First-principles data

Task: estimate the r2SCAN+rVV10, from the Fermi surface result for CsTa3Te3 (space group No. 11).
Answer: mean free-carrier plasma frequency ω_pl 2.11 eV

Q: What does DD-RSH-CAM with spin-orbit coupling give for SiAsCl2 (space group No. 12)?
A: The calculated E_g is 3.80 eV.